Crystal	Space group	Functional	Mean bond length at the Nb site for 11-fold coordination [Å]
Zr₂NbTi₃Ge₂Si	Amm2	r2SCAN	2.938